Computed values

When cleavage through a sheet of Al on Cu sites in the (111) plane of cubic copper (Fm-3m) (4.52 Al per nm² or 1 per 4 primitive cells of the plane, neutral cell, cut between atomic planes 2.06 Å apart) is calculated with PBEsol on rescaled r2SCAN geometries (remark: not checked against measurements), the W_sep(with Al) − W_sep(pure) per Al atom for rigid cleavage is -0.22 eV, the ideal cleavage strength (rigid separation, estimated at the opening where the r2SCAN stress peaks) is 22.6 GPa and the estimated change in peak cohesive stress (σ_max − σ_max,pure)/σ_max,pure at the r2SCAN peak-traction opening is -4.6 %.